AlN(10-10), with one OH on each top Al and one H on each top N, after replacing 1.1 OH per nm² by Cl, cell area 0.93 nm² by r²SCAN+rVV10 (remark: the starting surface has a lower form) => number of broken back bonds per cell 0.0
reaction of [Sn(H2O)5]²⁺ with C2H8N2 in water to give [Sn(C2H8N2)(H2O)2]²⁺ and 3 H2O, ligand, in any protonation state: ethylenediamine by ωB97M-V/SMD//B3LYP-D4 with no outer waters (remark: this method missed its lab check; the method's mean absolute error on like measurements is 8.1 log units) => common logarithm of the equilibrium binding constant at 25 °C 15.0, standard Gibbs free energy change for the reaction at 25 °C -85.6 kJ mol⁻¹
the reaction CH3CCH* + O* → CH2CCH* + OH* on W(110) by harmonic transition-state theory on RPBE//rev-vdW-DF2 => log10 of the forward rate constant in s⁻¹ at 200 °C, per site at unit coverages -5.5, log10 of the forward rate constant in s⁻¹ at 300 °C, per site at unit coverages -2.4, log10 of the forward rate constant in s⁻¹ at 400 °C, per site at unit coverages -0.1, log10 of the reverse reaction rate per site in s⁻¹ at unit coverages and 300 °C 10.4
C (space group Fd-3m, No. 227), substitutional K by DFT-HSE06 => ZPL energy for hole capture by the -1 charge state 3.11 eV, lattice relaxation energy for hole capture by the -1 charge state 0.08 eV, emission maximum assuming radiative hole capture by a center of charge -1 3.03 eV, PL band width W(300 K) for hole capture by the -1 state 0.15 eV
gaseous AlH(OMe)⁻, anion of: hydrido(methoxo)aluminium by ωB97M-V//ωB97X-D3(BJ) => spin degeneracy of the electronic ground state 1
the (031) twin boundary in monoclinic HfO2 by DFT-r2SCAN (remark: not checked against measurements; the cut leaves faces that lie above the crystal's plain ones) => work of separation 2.56 J m-2
InGaZnO4 (space group P2/m), Hg on Ga's site, with its cations ordered, net spin 0 μB at charge +1 and 1 μB at charge 0 by DFT-r2SCAN (remark: a lower electronic state was found; one charge would lose its carrier to a band; such values missed their lab check) => emission linewidth at 0 K for electron capture by the +1 charge state 0.40 eV
ordered Hf0.5Zr0.5O2 (space group Pc, No. 7), vacancy-H pair (V_{O}–H_{i}), polar orthorhombic phase, Hf and Zr in alternate (001) planes, charge -2, spin 1/2, on the O site with 1 Hf and 2 Zr at a mean 2.11 Å, about C1 symmetry, nucleus: Hf with 7 O at 2.02 to 2.28 Å, 3.39 Å from the atom with the most spin by DD-PBE0 on HSE06 geometries => N↑ − N↓ in the atom's Voronoi cell -0.013 electrons
zinc blende GaN with Zn on 12.5% of the cation sites and Ti on 12.5% of the cation sites, stress-free, one quasi-random Ga36Zn6Ti6N48 cell by r²SCAN+rVV10 => mean Ga charge state from Bader partitioning, positive for electron loss 1.65 e, mean Ti charge state from Bader partitioning, positive for electron loss 2.03 e, mean Zn charge state from Bader partitioning, positive for electron loss 1.11 e, mean N charge state from Bader partitioning, positive for electron loss -1.63 e
zinc-blende Si0.5Ge0.5, C-vacancy pair (C_{Si}–V_{Si}), atomically ordered alloy, net magnetization 1 μB/cell (q = +1), 0 μB/cell (q = 0) by DFT-r2SCAN (remark: the same atoms are lower as another defect; the spin is unsure; may be a broken-symmetry spin state; one charge would lose its carrier to a band; such energies were too low in their lab check) => vertical emission energy for radiative electron capture at charge state +1 0.75 eV
α-cristobalite SiO2(101) with 4.9 single silanols per nm², etch step (*O)Si(CH3)3 + HCl(g) → *OH + SiCl(CH3)3(g) (HCl breaking the last Si-O back bond), 1.63 nm² cell by r²SCAN+rVV10 => bond length d_O–H in the product for the bond formed in the reaction 0.97 Å
5-monolayer-thick WS2 film stacked AbA/BcB/AbA/BcB/AbA, stacking listed bottom to top, anions in uppercase by r²SCAN+rVV10 (remark: not checked against measurements) => interlayer binding energy per van der Waals gap 22.31 meV Å⁻²
gaseous RuI2(CO)3⁻, doublet, anion of: tricarbonyldiiodoruthenium by ωB97X-D3(BJ) => lowest CO ligand spin population (Hirshfeld) 0.08, highest Hirshfeld spin population on one carbonyl ligand 0.10
gas-phase dissociative electron attachment e⁻ + IrCp(CO)(CNMe) → IrCp(CO) + CNMe⁻ (as loosely held pieces), CNMe: methyl isocyanide by B2GP-PLYP-D3(BJ)//ωB97X-D3(BJ) (remark: not checked against measurements; a ground state's spin is unsure) => reaction threshold energy from thermochemistry at 0 K 3.47 eV
Mo (space group Im-3m, No. 229), unsupported (100) film with a thickness of 1.42 nm, made, 9-atomic-layer-thick film by DFT-r2SCAN (remark: this method missed its lab check on elements' work functions) => WF 3.79 eV
the gas-phase reaction Si(NHMe)4 → Si(NHMe)3 + NHMe by ωB97M-V//PBE0-D3(BJ) (remark: not checked against measurements) => bond dissociation enthalpy (BDE) at 298 K 451.7 kJ mol⁻¹, reaction Gibbs free energy at 298 K and 1 bar 389 kJ mol⁻¹, reaction Gibbs free energy at 500 K and 1 bar 346 kJ mol⁻¹, reaction Gibbs free energy at 700 K and 1 bar 305 kJ mol⁻¹
CaF2 (space group Fm-3m), fluorite-type structure, in shear on (001) along [100], other stresses relaxed by DFT-r2SCAN (remark: past the first instability in r2SCAN) => ΔV/V0 at shear strain γ = 45.5% 10.0 %, ΔV/V0 at shear strain γ = 49% 11.6 %
a-InZnO (In:Zn = 5:1), In atom (neighbours O at 2.05, 2.14, 2.20, 2.26 and 2.32 Å; nearest metal In at 3.29 Å; 3.48 Å from the defect) at an O vacancy (charge +1; the missing O was bonded to 3 In; nearest metals In at 2.3 Å, In at 2.4 Å, In at 2.8 Å, In at 3.0 Å and In at 3.2 Å) by HSE06 on r²SCAN geometries (remark: not checked against measurements; a learned potential made the glass; it may ionize in a larger cell; this method's Ga and In couplings were 30 to 70% too small in two measured radicals; the isotropic part lacks core polarization; this form is never the stable one in HSE06) => ¹¹⁵In isotropic hyperfine coupling constant 173 MHz, ¹¹⁵In hyperfine coupling tensor principal component (smallest in magnitude) 171 MHz, principal hyperfine parameter Aii of ¹¹⁵In (second largest in magnitude) 172 MHz, A_max(¹¹⁵In) (hyperfine principal value of largest magnitude) 176 MHz
clean Ir(111), F atom (in F3S; bonded to S; one of 3 alike) of reacted SF6 (split into F3S (on Ir) and 3 × F (on Ir)), areal coverage of 0.98 per square nanometer by PBEsol ΔSCF on r²SCAN+rVV10 geometries (remark: not checked against measurements; other products may be lower) => F 1s core-level shift (CLS) from F bound to S in gas-phase SF6 after conversion to the vacuum scale by adding the adsorbate-free surface's work function -2.67 eV
amorphous In-Ga-Zn oxide (In:Ga:Zn = 1:1:2), H atom (of a hydroxyl; nearest O at 0.990 and 1.81 Å; its O has Ga at 1.85 Å (which has 4 O), In at 2.16 Å (5 O)) at interstitial H (charge +1; as a hydroxyl; nearest metals Ga at 2.4 Å, Ga at 2.6 Å, In at 2.8 Å, Zn at 3.1 Å and In at 3.3 Å) by DFT-r2SCAN (remark: such values missed their lab check, which had only other elements; a learned potential made the glass) => electric quadrupole coupling constant C_Q of the ²H nucleus 0.219 MHz, asymmetry parameter η of the electric field gradient tensor 0.09
otherwise H-covered Si(110), band of the Ge-Si stretch of SiH3 bonded to Ge (mixed with the motion of the slab's own bonds; one mode per cell) at the reacting site before the step SiH3* → SiH* + H2(g) (at two bonded surface atoms (Ge-SiH3 and Ge-H)), 1.3 nm² cell by rev-vdW-DF2 => average bond length for the stretching mode 2.406 Å
Mo(CO)6/InP(110), clean surface, intact molecule, surface coverage 0.68 nm^-2 by RPBE-D3//r²SCAN+rVV10 (remark: the same calculation in r2SCAN+rVV10 missed its lab check) => E_slab+ads − E_slab − E_ads,free -0.43 eV
amorphous In-Ga-Zn-O (In:Ga:Zn = 5:1:3), In atom (with a share of the trapped electrons; neighbours O at 2.22, 2.22, 2.24 and 2.24 Å; nearest metal In at 2.75 Å; 3.97 Å from the defect) at interstitial H (charge -1; as a hydroxyl; nearest metals Zn at 2.6 Å, In at 2.6 Å, Zn at 3.0 Å, In at 3.0 Å and In at 3.2 Å) by DFT-r2SCAN (remark: a learned potential made the glass; it may ionize in a larger cell; metals trap two of the electrons, and in HSE06 such forms are almost never as stable as charge +1; includes a lasting rearrangement of the glass) => change in s-orbital occupation in the atomic sphere relative to the same atom in the defect-free structure 0.15
Cu self-diffusion along the coincidence interface of Cu(111) with bcc Ta(110), matched at 14:10 surface cells, rotated by 10.2°, Ta strained by 3.1% and -2.7% by DFT-r2SCAN (remark: this method missed its lab check; an idealized interface) => diffusion barrier of the Cu vacancy along [-101] 0.70 eV, diffusion barrier of the Cu vacancy along [1-21] 0.70 eV, Em^SIA along [-101] for Cu 0.62 eV, Em^SIA along [1-21] for Cu 0.62 eV
antiperovskite Ti3InC (space group Pm-3m), r2SCAN structure by DFT-PBEsol => specific Sharvin conductance, (001) plane 0.470 ×10¹⁵ S/m², specific Sharvin conductance, (110) plane 0.446 ×10¹⁵ S/m², specific Sharvin conductance, (111) plane 0.442 ×10¹⁵ S/m²
interstitial O in amorphous In-Ga-Zn oxide (In:Ga:Zn = 2:1:2), at a site where it rests at charge 0 as a peroxide ion, with O bonded to Ga at 1.88 Å, Zn at 2.01 Å, and O bonded to In at 2.12 Å, Zn at 2.16 Å, In at 2.50 Å, Fermi level at the conduction band minimum, against ½O2 by DFT-HSE06 (remark: a learned potential made the glass; not checked against measurements, and a related check on crystals missed; a single hole may be bound too weakly; one site in one model) => E_form, charge state -1 0.60 eV
H-capped germanium (100)-(2×1) surface, one H on each atom of the dimers, reaction Ge-H* + SnCl4 → Ge-SnCl3* + HCl, supercell area of 1.28 nm² by optB88-vdW//r²SCAN+rVV10 (remark: not checked against measurements) => reaction energy from the separated reactants to the separated products -0.74 eV
clean Cu(111), reaction Ru(EtCp)2 → C14H17Ru* + H* (by C-H scission; Ru(EtCp)2 = bis(ethylcyclopentadienyl)ruthenium) at a full inhibitor layer of trichloro(propyl)silane (bound by Si(nPr)Cl3 → SiC3H7Cl2* + Cl*; 2.0 per nm²), surface cell area 1.48 nm², p = 10 Pa by transition-state theory on optB88-vdW//r²SCAN+rVV10 (remark: not checked against measurements; an unconfirmed saddle; assumes that the H is carried off; the inhibitors move aside, over an unknown barrier; with estimated vibrations) => common logarithm of the net per-site reaction rate in s⁻¹ at 150 °C, competition from other reactions ignored -3.5, common logarithm of the net per-site reaction rate in s⁻¹ at 250 °C, competition from other reactions ignored -2.9, common logarithm of the net per-site reaction rate in s⁻¹ at 350 °C, competition from other reactions ignored -2.5
CH3CO* + O* → CH2CO* + OH* step on the (10-15) surface of Ru by RPBE//rev-vdW-DF2 (remark: not checked against measurements) => energy of reaction with all species adsorbed separately 0.37 eV
the transition state of the gas-phase reaction CoCp(CO)2 + Si(NH2)4 → Co(NHSi(NH2)3)(CO)2 + CpH, singlet path; second reactant: a molecular model of an amino group; surface modeled: silicon nitride by ωB97X-D3(BJ) (remark: another of the model's groups binds in the highest saddle, which may lie too low) => r_H–C (forming bond) 1.36 Å, Mayer bond order of the forming H-C bond 0.57
γ-TiCu (space group P4/nmm) by RPBE (remark: not checked against measurements) => squared Drude plasma frequency (ħω_p)² along a 18.9 eV², cc component of the squared intraband plasma frequency, (ħω_p,cc)² 13.5 eV²
the aqueous oxidation of the Si-Si bond of SiH2(SiH3)-SiH3 (a cluster model of silicon) by H2O2, 3 further explicit waters, etchant at 1 mol/L, a second alternative to the lowest path found, one-step oxidation by ωB97M-V/C-PCM//B3LYP-D4 (remark: this method missed its lab check) => free energy of activation ΔG_act (25 °C, max. rise from reactants or any prior minimum) 147.8 kJ mol⁻¹